Hf3VC2As2 (P3m1, #156) was studied in r²SCAN, where its minimum vanadium–carbon bond distance d_min equals 2.21 angstrom, its minimum hafnium–carbon bond distance d_min equals 2.28 angstrom, its minimum vanadium–arsenic bond distance d_min equals 2.55 angstrom and its minimum hafnium–arsenic bond distance d_min equals 2.70 angstrom.

Within r²SCAN+U, YCrIrO6 (P-31c, #163) is found to have a minimum iridium–oxygen bond distance d_min of 1.93 angstrom, a minimum chromium–oxygen bond distance d_min of 1.95 angstrom and a minimum yttrium–oxygen bond distance d_min of 2.29 angstrom.

BaRhCuZn (R3m, #160) was studied in r²SCAN, where its minimum rhodium–zinc bond distance d_min equals 2.53 angstrom, its minimum copper–zinc bond distance d_min equals 2.54 angstrom and its minimum barium–copper bond distance d_min equals 3.02 angstrom.

Within r²SCAN, Zr3Fe4Ge2 (P-62m, #189) is found to have a shortest Fe–Fe bond length of 2.45 angstrom, a minimum iron–germanium bond distance d_min of 2.62 angstrom and a minimum zirconium–germanium bond distance d_min of 2.75 angstrom.

Within r²SCAN, MnCoZn2 (I4/mmm) is found to have a minimum cobalt–zinc bond distance d_min of 2.48 angstrom, a minimum manganese–cobalt bond distance d_min of 2.49 angstrom and a minimum manganese–zinc bond distance d_min of 2.62 angstrom.

BaMgPtGe2 (I-4m2) was studied in r²SCAN, where its minimum magnesium–germanium bond distance d_min equals 2.64 angstrom, its minimum platinum–germanium bond distance d_min equals 2.64 angstrom and its minimum barium–germanium bond distance d_min equals 3.43 angstrom.

Within r²SCAN, SrLa2SnO6 (R-3, #148) is found to have a minimum tin–oxygen bond distance d_min of 2.08 angstrom, a minimum lanthanum–oxygen bond distance d_min of 2.37 angstrom and a minimum strontium–oxygen bond distance d_min of 2.46 angstrom.

NiPt2Zn (I4/mmm) was studied in r²SCAN, where its minimum nickel–platinum bond distance d_min equals 2.64 angstrom and its minimum platinum–zinc bond distance d_min equals 2.64 angstrom.

Within r²SCAN, La4Mg3Fe (P4/mmm, #123) is found to have a minimum lanthanum–iron bond distance d_min of 3.21 angstrom and a minimum lanthanum–magnesium bond distance d_min of 3.43 angstrom.

Sr2ScGeSe5 (Cmc21, #36) was studied in r²SCAN+rVV10, where its minimum germanium–selenium bond distance d_min equals 2.38 angstrom, its minimum scandium–selenium bond distance d_min equals 2.59 angstrom and its minimum strontium–selenium bond distance d_min equals 3.12 angstrom.

Within r²SCAN, MgRh3 (Imm2, #44) is found to have a minimum magnesium–rhodium bond distance d_min of 2.64 angstrom and a shortest Rh–Rh bond length of 2.67 angstrom.

Within r²SCAN, LiGdP4O12 (C2/c, #15) is found to have a minimum phosphorus–oxygen bond distance d_min of 1.49 angstrom, a minimum lithium–oxygen bond distance d_min of 1.95 angstrom and a minimum gadolinium–oxygen bond distance d_min of 2.32 angstrom.

Within r²SCAN, Pd6In2Bi (P-62m, #189) is found to have a minimum palladium–indium bond distance d_min of 2.66 angstrom and a minimum palladium–bismuth bond distance d_min of 2.76 angstrom.

Cu3MnS4 (P-43m, #215) was studied in r²SCAN, where its minimum manganese–sulfur bond distance d_min equals 2.18 angstrom and its minimum copper–sulfur bond distance d_min equals 2.29 angstrom.

Li6CdTl5 (Immm, #71) was studied in r²SCAN, where its minimum lithium–thallium bond distance d_min equals 2.90 angstrom and its minimum lithium–cadmium bond distance d_min equals 2.96 angstrom.

Within r²SCAN, Cu2HfSi (Cmcm) is found to have a minimum copper–silicon bond distance d_min of 2.41 angstrom and a minimum hafnium–silicon bond distance d_min of 2.68 angstrom.

IrTe2S6 (C2/m, #12) was studied in r²SCAN+rVV10, where its minimum iridium–sulfur bond distance d_min equals 2.34 angstrom and its minimum tellurium–sulfur bond distance d_min equals 2.52 angstrom.

Within r²SCAN, InSb2O4Cl (P4/mmm) is found to have a minimum antimony–oxygen bond distance d_min of 2.15 angstrom, a minimum indium–oxygen bond distance d_min of 2.29 angstrom and a minimum antimony–chlorine bond distance d_min of 3.29 angstrom.

Within r²SCAN+rVV10, Ba4OI6 (P63mc, #186) is found to have a minimum barium–oxygen bond distance d_min of 2.52 angstrom and a minimum barium–iodine bond distance d_min of 3.48 angstrom.

Within r²SCAN, Y4ScRh5 (P4/mmm, #123) is found to have a minimum scandium–rhodium bond distance d_min of 2.83 angstrom and a minimum yttrium–rhodium bond distance d_min of 2.94 angstrom.

La2ZnIrO6 (R-3, #148) was studied in r²SCAN, where its minimum iridium–oxygen bond distance d_min equals 2.01 angstrom, its minimum zinc–oxygen bond distance d_min equals 2.07 angstrom and its minimum lanthanum–oxygen bond distance d_min equals 2.39 angstrom.

Within r²SCAN, Sc2Mg3Pd4 (P-3m1, #164) is found to have a minimum magnesium–palladium bond distance d_min of 2.72 angstrom and a minimum scandium–palladium bond distance d_min of 2.76 angstrom.

Within r²SCAN+U, CsVOF3 (Pbam, #55) is found to have a minimum vanadium–oxygen bond distance d_min of 1.60 angstrom, a minimum vanadium–fluorine bond distance d_min of 1.88 angstrom and a minimum cesium–fluorine bond distance d_min of 3.07 angstrom.

Within r²SCAN, ScCoRhIn (F-43m, #216) is found to have a minimum cobalt–indium bond distance d_min of 2.75 angstrom, a minimum scandium–cobalt bond distance d_min of 2.75 angstrom and a minimum scandium–rhodium bond distance d_min of 2.75 angstrom.